First-principles data

DFT (r2SCAN) run on cobalt at the coincidence-lattice interface between the (111) face of Rh and the (0001) face of Ti, substituting on the most compressed Rh site, one solute atom per 1.00 nm², matched at 16:13 surface cells, rotated by 13.9°, Ti strained by 1.6% and 1.6% (remark: not checked against measurements; an idealized interface, with no sites tried inside the Ti; a lower structure may exist) finished: ΔE_seg (bulk Rh substitutional reference, negative = exothermic segregation) = -0.03 eV
DFT (PBEsol) run on hydroxylated α-Al2O3(0001), with 15.3 bridging OH per nm², band of the antisymmetric C-H stretch of CH2 bonded to C and Si (mixed with the antisymmetric C-H stretch of CH3 bonded to C; one mode per cell) at the reacting site after the step O-H* + Si(nPr)Cl3 → O-Si(nPr)Cl2* + HCl, 1.4 nm² cell (remark: not checked against measurements; the product may have lower forms) finished: surface-normal component of the infrared intensity per cell = 1.6 km/mol
DFT (r2SCAN) run on amorphous In-Zn oxide (In:Zn = 2:1), O atom (neighbours In at 2.01 Å (which has 5 O), In at 2.08 Å (5 O), In at 2.13 Å (6 O); 3.47 Å from the defect) at an O vacancy holding one H (charge +1; as H on metal; the missing O was bonded to 2 In and 1 Zn; nearest metals Zn at 1.8 Å, In at 2.1 Å, In at 2.6 Å, In at 3.7 Å and Zn at 3.8 Å) (remark: such values missed their lab check; a learned potential made the glass; includes a lasting rearrangement of the glass) finished: ¹⁷O quadrupolar coupling constant C_Q = 4.84 MHz, asymmetry parameter of the nuclear quadrupole interaction = 0.85
DFT (r2SCAN) run on orthorhombic Si2N2O [#36], Fe(Si) center, net spin 5 μB at charge -1 and 4 μB at charge -2 (remark: this method missed its lab check) finished: (2-/-) CTL above the VBM = 4.27 eV, (2-/-) CTL below the CBM = 1.36 eV